Lu<sub>2</sub>SbPO<sub>8</sub> (space group P-42m) was studied in DFT-r2SCAN, where its ρ<sub>calc</sub> equals 7.699 g cm⁻³, its mean nearest-neighbour distance equals 1.814 Å, its lattice constant a equals 5.330 Å, its lattice parameter c equals 4.788 Å and its average distance between P and its 4 nearest neighbours equals 1.568 Å.

Within DFT-r2SCAN, W2Al3Ge (space group Amm2) is found to have a ρ<sub>calc</sub> of 9.548 g cm⁻³, a mean nearest-neighbour distance of 2.679 Å, a lattice constant a of 4.601 Å, a unit-cell edge length b of 4.608 Å, a lattice parameter c of 8.552 Å and an average distance between Ge and its 10 nearest neighbours of 2.740 Å.

Within DFT-HSE06, cadmium selenide (CdSe) (space group P4<sub>2</sub>/mnm) is found to have a ρ<sub>calc</sub> of 5.205 g cm⁻³, a mean nearest-neighbour distance of 2.635 Å, a lattice constant a of 7.477 Å, a lattice parameter c of 4.369 Å and an average distance between Cd and its 4 nearest neighbours of 2.666 Å. Experimentally, CdSe (cadmoselite, wurtzite type, P63mc) has a density of 5.66 g/cm³ (X-ray density).

Within DFT-r2SCAN, Ni<sub>2</sub>NbTaSi<sub>2</sub> (space group Pmn2<sub>1</sub>) is found to have a ρ<sub>calc</sub> of 9.298 g cm⁻³, a mean nearest-neighbour distance of 2.396 Å, a lattice constant a of 3.669 Å, a unit-cell edge length b of 6.197 Å, a lattice parameter c of 7.028 Å and an average distance between Nb and its 11 nearest neighbours of 2.744 Å.

AuHg<sub>3</sub>Pt<sub>4</sub>Zr (space group Fmm2) was studied in DFT-r2SCAN, where its ρ<sub>calc</sub> equals 17.06 g cm⁻³, its mean nearest-neighbour distance equals 2.774 Å, its lattice constant a equals 4.431 Å, its unit-cell edge length b equals 12.86 Å, its lattice parameter c equals 11.41 Å and its average distance between Au and its 12 nearest neighbours equals 2.946 Å.

Ag2ZnSnO4 (space group Pc) was studied in DFT-HSE06, where its ρ<sub>calc</sub> equals 6.277 g cm⁻³, its mean nearest-neighbour distance equals 2.053 Å, its lattice constant a equals 5.691 Å, its unit-cell edge length b equals 5.880 Å, its lattice parameter c equals 9.285 Å and its conventional-cell β equals 127.8 deg.

Within DFT-PBEsol, U4Ir4TlIn (space group P4/m) is found to have a ρ<sub>calc</sub> of 16.86 g cm⁻³, a mean nearest-neighbour distance of 2.797 Å, a lattice constant a of 7.652 Å, a lattice parameter c of 3.432 Å, an average distance between In and its 14 nearest neighbours of 3.227 Å and an average distance between Tl and its 14 nearest neighbours of 3.259 Å.

Within DFT-r2SCAN, NiCuIr<sub>2</sub>Ti<sub>12</sub> (space group Fm-3) is found to have a ρ<sub>calc</sub> of 7.279 g cm⁻³, a mean nearest-neighbour distance of 2.543 Å, a lattice constant a of 9.955 Å, an average distance between Cu and its 12 nearest neighbours of 2.796 Å and an average distance between Ni and its 12 nearest neighbours of 2.758 Å.

Within DFT-r2SCAN, C14 Laves phase Re<sub>2</sub>Zr is found to have a ρ<sub>calc</sub> of 14.80 g cm⁻³, a mean nearest-neighbour distance of 2.747 Å, a lattice constant a of 5.272 Å, a lattice parameter c of 8.646 Å and an average distance between Zr and its 16 nearest neighbours of 3.126 Å. Experiment gives it a = 5.26, c = 8.6 Å (C14).

Within DFT-r2SCAN, Cu<sub>2</sub>Ag<sub>4</sub>AsPSe<sub>8</sub> (space group C2) is found to have a ρ<sub>calc</sub> of 5.650 g cm⁻³, a mean nearest-neighbour distance of 2.403 Å, a lattice constant a of 8.420 Å, a unit-cell edge length b of 10.74 Å, a lattice parameter c of 8.429 Å and a conventional-cell β of 90.11 deg.

Within DFT-r2SCAN, GaAl<sub>5</sub>In<sub>2</sub>P<sub>6</sub>Sb<sub>2</sub> (space group Cm) is found to have a ρ<sub>calc</sub> of 3.759 g cm⁻³, a mean nearest-neighbour distance of 2.434 Å, a lattice constant a of 27.70 Å, a unit-cell edge length b of 4.057 Å, a lattice parameter c of 7.019 Å and a conventional-cell β of 104.7 deg.

Rh<sub>8</sub>Ir<sub>7</sub>CoTi<sub>8</sub> (space group P2) was studied in DFT-PBEsol, where its ρ<sub>calc</sub> equals 12.87 g cm⁻³, its mean nearest-neighbour distance equals 2.622 Å, its lattice constant a equals 5.325 Å, its unit-cell edge length b equals 7.695 Å, its lattice parameter c equals 8.514 Å and its conventional-cell β equals 105.1 deg.

Within DFT-r2SCAN, Cd<sub>6</sub>Sr<sub>2</sub>BaN<sub>6</sub> (space group P-31m) is found to have a ρ<sub>calc</sub> of 6.917 g cm⁻³, a mean nearest-neighbour distance of 2.401 Å, a lattice constant a of 6.653 Å, a lattice parameter c of 6.708 Å, an average distance between Sr and its 6 nearest neighbours of 2.772 Å and an average distance between Ba and its 6 nearest neighbours of 2.806 Å.

Within DFT-r2SCAN, MoTi<sub>3</sub> (space group Fm-3m) (remark: doubtful) is found to have a ρ<sub>calc</sub> of 6.005 g cm⁻³, a mean nearest-neighbour distance of 2.781 Å, a lattice constant a of 6.423 Å, an average distance between Mo and its 8 nearest neighbours of 2.781 Å and an average distance between Ti and its 8 nearest neighbours of 2.781 Å.

Within DFT-r2SCAN, Al<sub>4</sub>GaInCdLa (space group P4mm) is found to have a ρ<sub>calc</sub> of 5.161 g cm⁻³, a mean nearest-neighbour distance of 2.752 Å, a lattice constant a of 4.684 Å, a lattice parameter c of 7.976 Å, an average distance between Ga and its 5 nearest neighbours of 2.609 Å and an average distance between In and its 5 nearest neighbours of 2.716 Å.

Within DFT-r2SCAN, Al<sub>4</sub>Sc<sub>4</sub>GaYN<sub>10</sub> (space group C2) is found to have a ρ<sub>calc</sub> of 4.704 g cm⁻³, a mean nearest-neighbour distance of 2.097 Å, a lattice constant a of 5.362 Å, a unit-cell edge length b of 15.34 Å, a lattice parameter c of 5.361 Å and a conventional-cell β of 110.1 deg.

Zr2CdAu (space group P21/m) was studied in DFT-r2SCAN, where its ρ<sub>calc</sub> equals 9.757 g cm⁻³, its mean nearest-neighbour distance equals 2.922 Å, its lattice constant a equals 6.509 Å, its unit-cell edge length b equals 3.456 Å, its lattice parameter c equals 14.89 Å and its conventional-cell β equals 90.05 deg.

Within DFT-PBEsol, Zr2Ti2SiGe3Te4 (space group Fmm2) is found to have a ρ<sub>calc</sub> of 7.214 g cm⁻³, a mean nearest-neighbour distance of 2.759 Å, a lattice constant a of 7.478 Å, a unit-cell edge length b of 7.481 Å, a lattice parameter c of 17.03 Å and an average distance between Ge and its 8 nearest neighbours of 2.715 Å.

Within DFT-PBEsol, AlGa<sub>2</sub>ScN<sub>4</sub> (space group Pm) is found to have a ρ<sub>calc</sub> of 4.695 g cm⁻³, a mean nearest-neighbour distance of 1.932 Å, a lattice constant a of 5.191 Å, a unit-cell edge length b of 3.238 Å, a lattice parameter c of 5.628 Å and a conventional-cell β of 90.44 deg.

In4B4P2SbAs5 (space group I-42m) was studied in DFT-r2SCAN, where its ρ<sub>calc</sub> equals 5.397 g cm⁻³, its mean nearest-neighbour distance equals 2.304 Å, its lattice constant a equals 5.357 Å, its lattice parameter c equals 22.75 Å, its average distance between Sb and its 2 nearest neighbours equals 2.329 Å and its average distance between As and its 2 nearest neighbours equals 2.193 Å.

MnMgCd<sub>6</sub>S<sub>4</sub>Se<sub>4</sub> (space group P2/m) was studied in DFT-PBEsol, where its ρ<sub>calc</sub> equals 6.103 g cm⁻³, its mean nearest-neighbour distance equals 2.686 Å, its lattice constant a equals 6.690 Å, its unit-cell edge length b equals 3.850 Å, its lattice parameter c equals 12.85 Å and its conventional-cell β equals 100.1 deg.

Within DFT-r2SCAN, CuNaKS<sub>2</sub> (space group Cmc2<sub>1</sub>) is found to have a ρ<sub>calc</sub> of 2.864 g cm⁻³, a mean nearest-neighbour distance of 2.600 Å, a lattice constant a of 3.495 Å, a unit-cell edge length b of 11.31 Å, a lattice parameter c of 11.14 Å and an average distance between Cu and its 4 nearest neighbours of 2.332 Å.

OsRu<sub>2</sub>P<sub>12</sub> (space group P1) was studied in DFT-r2SCAN, where its ρ<sub>calc</sub> equals 5.428 g cm⁻³, its mean nearest-neighbour distance equals 2.208 Å, its lattice constant a equals 4.726 Å, its unit-cell edge length b equals 7.168 Å, its lattice parameter c equals 7.551 Å and its average distance between Os and its 6 nearest neighbours equals 2.379 Å.

Within DFT-r2SCAN, In<sub>4</sub>Ba<sub>4</sub>AsP<sub>3</sub> (space group Pm) is found to have a ρ<sub>calc</sub> of 5.276 g cm⁻³, a mean nearest-neighbour distance of 2.829 Å, a lattice constant a of 7.764 Å, a unit-cell edge length b of 5.041 Å, a lattice parameter c of 9.461 Å and a conventional-cell β of 90.45 deg.

Within DFT-r2SCAN, Cr<sub>2</sub>Nb<sub>2</sub>VTi<sub>2</sub> (space group C2/m) is found to have a ρ<sub>calc</sub> of 6.897 g cm⁻³, a mean nearest-neighbour distance of 2.609 Å, a lattice constant a of 9.656 Å, a unit-cell edge length b of 3.080 Å, a lattice parameter c of 7.156 Å and a conventional-cell β of 99.00 deg.

In<sub>8</sub>YLa<sub>2</sub>Ca (space group R3m) was studied in DFT-r2SCAN, where its ρ<sub>calc</sub> equals 6.872 g cm⁻³, its mean nearest-neighbour distance equals 3.203 Å, its lattice constant a equals 6.098 Å, its lattice parameter c equals 29.83 Å, its average distance between Y and its 16 nearest neighbours equals 3.604 Å and its average distance between La and its 16 nearest neighbours equals 3.614 Å.

Al<sub>4</sub>CuZnO<sub>8</sub> (space group F-43m) was studied in DFT-r2SCAN, where its ρ<sub>calc</sub> equals 4.597 g cm⁻³, its mean nearest-neighbour distance equals 1.915 Å, its lattice constant a equals 8.078 Å, its average distance between Zn and its 4 nearest neighbours equals 1.949 Å and its average distance between Cu and its 4 nearest neighbours equals 1.952 Å.

Sc<sub>2</sub>MgSi<sub>2</sub> (space group P4/mbm) was studied in DFT-r2SCAN, where its ρ<sub>calc</sub> equals 3.032 g cm⁻³, its mean nearest-neighbour distance equals 2.599 Å, its lattice constant a equals 6.885 Å, its lattice parameter c equals 3.936 Å and its average distance between Si and its 9 nearest neighbours equals 2.764 Å.

Within DFT-r2SCAN, Al<sub>4</sub>Ag<sub>5</sub>CuCo<sub>4</sub> (space group P-1) is found to have a ρ<sub>calc</sub> of 8.095 g cm⁻³, a mean nearest-neighbour distance of 2.512 Å, a lattice constant a of 4.636 Å, a unit-cell edge length b of 5.654 Å, a lattice parameter c of 8.278 Å and an average distance between Ag and its 12 nearest neighbours of 2.775 Å.

RuCa<sub>2</sub>H<sub>6</sub> (space group Fm-3m) was studied in DFT-HSE06, where its ρ<sub>calc</sub> equals 3.352 g cm⁻³, its mean nearest-neighbour distance equals 1.890 Å, its lattice constant a equals 7.186 Å and its average distance between Ca and its 12 nearest neighbours equals 2.542 Å. Experimentally, it has a density of 3.32 g/cm³ (fluorite-type metal lattice) and a = 7.24 Å (fluorite-type metal lattice, X-ray powder diffraction).

Within DFT-r2SCAN, W<sub>5</sub>NbTa<sub>3</sub> (space group Imm2) is found to have a ρ<sub>calc</sub> of 17.18 g cm⁻³, a mean nearest-neighbour distance of 2.758 Å, a lattice constant a of 3.213 Å, a unit-cell edge length b of 9.671 Å, a lattice parameter c of 9.675 Å and an average distance between Nb and its 14 nearest neighbours of 2.988 Å.

Within DFT-r2SCAN, Cu2In2SeS3 (space group C2) is found to have a ρ<sub>calc</sub> of 5.018 g cm⁻³, a mean nearest-neighbour distance of 2.368 Å, a lattice constant a of 12.57 Å, a unit-cell edge length b of 5.593 Å, a lattice parameter c of 5.587 Å and a conventional-cell β of 116.3 deg.